Calculated properties

InSbTe3 (0 0 1) surface [P21/m]; RPBE; adsorption energy of atomic hydrogen at the GGA-RPBE level: 0.99 eV
ScMoB4 [Immm], (112) surface; RPBE; adsorption energy of atomic hydrogen at the GGA-RPBE level: -0.76 eV; adsorption energy of atomic sulfur at the GGA-RPBE level: -2.09 eV; ΔE_H* − ΔE_S* (RPBE): 1.33 eV
W2ThSi2C [P4/mmm]; DFT-r2SCAN; E_f: -0.44 eV atom⁻¹
Sc3GaO6 (scandium gallium oxide) [R-3]; DFT-HSE06; net magnetic moment μ: 0.00 Bohr magnetons per atom
Mn-Co-Al compound MnCoAl2 [I4/mmm], (1 1 2) face, slab: large; DFT-r2SCAN; DFT-r2SCAN adsorption energy of atomic chlorine: -1.235 eV
RbFe2P2 (rubidium iron phosphide) [I4/mmm], Cu_i defect; DFT-r2SCAN; effective volume of one added copper atom: 6.0 Å³; Cu-induced change in net cell magnetic moment (one atom added): 0.00 μB
Pb4ZrTi3O12 (PZT 25/75) [I4mm], (0 0 1) face; DFT-r2SCAN; E_surf: 0.67 J m-2
Ge4SeS3 [P-1], start: r²SCAN; G0W0@r²SCAN; G0W0-corrected r2SCAN minimum direct band gap: 1.81 eV; minimum direct gap minus fundamental gap from G0W0 on top of r2SCAN: 0.00 eV
La3CoZn [C2/m]; DFT-r2SCAN; average volume per atom: 26.7 A^3/atom
Sc-Mg-In compound Sc5MgIn3 [P63/mcm], (10-10) face; DFT-r2SCAN (remark: on the ScMgIn side of (10−10), next to In, Mg and Sc); final-state energy for H2 dissociation onto adjacent sites (r2SCAN): -1.21 eV
In15BSb16 [Cm]; DFT-HSE06 (remark: without spin-orbit coupling); theoretical VBM–CBM gap: 0.32 eV
1:2 ordered perovskite barium calcium niobate; G0W0@r²SCAN (with r²SCAN's spin-orbit coupling added); theoretical min. direct gap (G0W0, incl. SOC): 4.83 eV; smallest vertical gap minus band gap by single-shot GW including spin-orbit effects: 0.10 eV